DFT results

* ordered BiSbS$_{0.5}$TeSe$_{1.5}$ (Cm): PET-MAD-S 1.6+D3(BJ) (machine-learned potential) shear modulus (Hill average) 17.64 GPa, Young's modulus (Hill average) 44.74 GPa, highest zone-centre vibration of the computed cell 194.8 cm⁻¹, energy of mixing from Bi2Sb2STe5 and Bi2Sb2SSe5 in the C2/m structure -10.30 meV/atom, Poisson's ratio (Hill average) 0.268, longitudinal speed of sound in a polycrystal 2.885 km/s